Calculated properties

According to harmonic transition-state theory on optB88-vdW//rev-vdW-DF2, SiFI₂_ads → SiFI_ads + I_ads on silicon-terminated CoSi₂(111) (remark: the same calculation in rev-vdW-DF2 missed its lab check on barriers) has a log10 of the forward rate coefficient in s⁻¹ at 200 °C of 11.7, a log10 of the forward rate coefficient in s⁻¹ at 300 °C of 11.8, a log10 of the forward rate coefficient in s⁻¹ at 400 °C of 11.9 and a log10 of the reverse reaction rate per site in s⁻¹ at unit coverages and 300 °C of 9.1.

At the transition-state theory on rev-vdW-DF2//r²SCAN+rVV10 level, the reaction Ge-H* + SiMe3(NMe2) → Ge-SiMe3* + HNMe2 (SiMe3(NMe2) = (dimethylamino)trimethylsilane) on Si0.5Ge0.5(100), with OH on each dimer's Si and H on its Ge, on alternate sides of the row (1.22 nm² supercell, gas pressure 10 Pa) (remark: this method missed its lab check on sticking probabilities; one random arrangement of the alloy; with estimated vibrations) shows a log10(net TOF / s⁻¹) at 150 °C, without competing reactions of -7.8, a log10(net TOF / s⁻¹) at 250 °C, without competing reactions of -6.7, a log10(net TOF / s⁻¹) at 350 °C, without competing reactions of -6.0 and a log10(net TOF / s⁻¹) at 450 °C, without competing reactions of -5.5.